## sapphire (Al2O3), gallium substitutional on aluminum paired with an yttrium substitutional on aluminum (Ga(Al)–Y(Al)), charge +1, spin 1/2, about C1 symmetry, nucleus: Al with 6 O at 1.80 to 2.02 Å, 2.0 Å from the atom with the most spin
r2SCAN on HSE06 geometries results
e²qQ/h of ²⁷Al: 4.51 MHz
Voronoi atomic spin population ρ: -0.006 electrons

## w-AlN, beryllium substitutional on aluminum paired with a titanium substitutional on aluminum (Be(Al)–Ti(Al)), charge +1, spin 1/2, about Cs symmetry, nucleus: Al with 4 N at 1.89 to 1.90 Å, 2.84 Å from the atom with the most spin
r2SCAN on HSE06 geometries results
e²qQ/h of ²⁷Al: 1.49 MHz
Voronoi atomic spin population ρ: -0.004 electrons